DFT results

| crystal | space group | case | method | full-matrix-element hole mobility [cm2/V·s] |
|---|---|---|---|---|
| β-magnesium dihydride | Pa-3 | carriers: holes | full matrix elements in PBEsol, on HSE06's bands | 56 |
| Li2Ga2TeSe3 | C2 | - | full matrix elements in PBEsol, on HSE06's bands | 74 |
| KLiTe | P-6m2 | carriers: holes | full matrix elements in PBEsol, on HSE06's bands | 14 |
| 4H-plumbous iodide | P63mc | carriers: holes | full matrix elements in PBEsol, on HSE06's bands | 23 |
| K2HgO2 | I4/mmm | carriers: holes | full matrix elements in PBEsol, on HSE06's bands | 2 |
| BeICl | P42/nmc | carriers: holes | full matrix elements in PBEsol, on HSE06's bands | 13 |
| potassium magnesium hydride | Pm-3m | - | full matrix elements in PBEsol, on HSE06's bands | 200 |